First-principles data

OsBr2Cl2 (Cmmm) by r2SCAN + spin-orbit coupling → orbital moment μ_L of Os for spins parallel to the c axis 0.146 μB, orbital moment μ_L of Cl for spins parallel to the c axis 0.027 μB, Os orbital magnetic moment (spin quantization axis along b) 0.116 μB, Cl orbital magnetic moment (spin quantization axis along b) 0.027 μB
Y3FeCo6Ni2 (R-3m) by r2SCAN + spin-orbit coupling → orbital moment μ_L of Fe for spins parallel to the c axis 0.056 μB
ZrTi2Co3 (P4/mmm) by r2SCAN + spin-orbit coupling → orbital moment μ_L of Zr for spins parallel to the c axis -0.006 μB, orbital moment μ_L of Ti for spins parallel to the c axis -0.011 μB, Zr orbital moment for magnetization along the a axis -0.005 μB, Ti orbital moment for magnetization along the a axis -0.014 μB
NiRh2Ir3 (C2/c) by r2SCAN + spin-orbit coupling → Ni orbital magnetic moment (spin quantization axis along b) 0.047 μB, Rh orbital magnetic moment (spin quantization axis along b) 0.020 μB, Ni orbital moment for magnetization along [−0.21 0 1] 0.026 μB, Rh orbital moment for magnetization along [−0.21 0 1] 0.024 μB
YCoBC (P4/nmm) by r2SCAN + spin-orbit coupling → orbital moment μ_L of Y for spins parallel to the c axis 0.000 μB, orbital moment μ_L of Co for spins parallel to the c axis 0.058 μB, Y orbital moment for magnetization along the a axis -0.003 μB
Zr2VPd9 (P4/mmm) by r2SCAN + spin-orbit coupling → orbital moment μ_L of V for spins parallel to the c axis -0.013 μB, V orbital moment for magnetization along the a axis -0.016 μB
MnCu6Au5 (Immm) by r2SCAN + spin-orbit coupling → Mn orbital magnetic moment (spin quantization axis along b) -0.005 μB, Mn orbital moment for magnetization along the a axis 0.011 μB
KMnVBr6 (C2/c) by r2SCAN + spin-orbit coupling → Mn orbital moment for magnetization along [0.31 0 1] 0.014 μB, V orbital moment for magnetization along [0.31 0 1] -0.027 μB, Mn orbital magnetic moment (spin quantization axis along b) 0.012 μB
Mg3MnPd12 (P4/mmm) by r2SCAN + spin-orbit coupling → orbital moment μ_L of Mn for spins parallel to the c axis 0.014 μB, Mn orbital moment for magnetization along the a axis 0.014 μB
Ti2Fe3 (I4/mmm) by r2SCAN + spin-orbit coupling → orbital moment μ_L of Ti for spins parallel to the c axis -0.015 μB, Ti orbital moment for magnetization along the a axis -0.017 μB
CrNi14Sb (P4/mmm) by r2SCAN + spin-orbit coupling → orbital moment μ_L of Cr for spins parallel to the c axis 0.004 μB, Cr orbital moment for magnetization along the a axis 0.009 μB
Mn4FeCo10Si5 (R-3m) by r2SCAN + spin-orbit coupling → orbital moment μ_L of Fe for spins parallel to the c axis 0.042 μB, Fe orbital moment for magnetization along the a axis 0.041 μB
V2MoTe6 (C2/m) by r2SCAN + spin-orbit coupling → V orbital magnetic moment (spin quantization axis along b) 0.009 μB, V orbital moment for magnetization along [0.73 0 1] -0.006 μB
MnPt5Cu2 (I4/mmm) by r2SCAN + spin-orbit coupling → orbital moment μ_L of Mn for spins parallel to the c axis 0.026 μB, Mn orbital moment for magnetization along the a axis 0.029 μB, Cu orbital moment for magnetization along the a axis -0.007 μB
HfZr3Co8 (R3m) by r2SCAN + spin-orbit coupling → Hf orbital moment for magnetization along the a axis -0.023 μB
VFeZn (I4mm) by r2SCAN + spin-orbit coupling → orbital moment μ_L of Fe for spins parallel to the c axis 0.054 μB, Fe orbital moment for magnetization along the a axis 0.054 μB